Computed values

triclinic Li₅NaB₂N₄ (space group P1̄, No. 2)
functional: r2SCAN, for its lowest face
surface energy: 0.55 J/m²
ionisation energy of the face: 3.43 eV